Computed values

formula & symmetry & system & method & remark & result \\
\hline
Ru2Al3 & I4/mmm & Cu substituting for Al (next to 6 Al and 8 Ru), 1 in 15 & r²SCAN+rVV10 & doubtful: it includes the strain energy of another functional's geometry & substitution energy 2.25 eV \\
LaCuO$_3$ & No. 40 & (010) facet, d$_{slab}$ = 19.0 Å & PBEsol & - & electron affinity χ 4.16 eV \\